First-principles data

At the DFT-PBE level, Co2GeSi in P21 (+1% uniaxial strain along [010]) shows a lattice constant a of 4.515 Å, a unit cell dimension b of 4.576 Å, a lattice parameter c of 4.530 Å, a mass per unit volume of 7.757 g/cm³, a mean nearest-neighbour distance of 2.342 Å and a minimum first-shell coordination distance d_min of Si of 2.322 Å.